DFT results

crystal  symmetry  theory  V/N [Å^3/atom]
Ti3Rh4Au  R-3m  DFT-r2SCAN  15
Nb<sub>2</sub>PdIn  Pmma  DFT-r2SCAN  18
Ta<sub>4</sub>Nb<sub>5</sub>Ru  P4/mmm  DFT-r2SCAN  18
C<sub>16</sub>H<sub>14</sub>Br<sub>2</sub>N<sub>2</sub>  P2<sub>1</sub>/c  r2SCAN+rVV10  10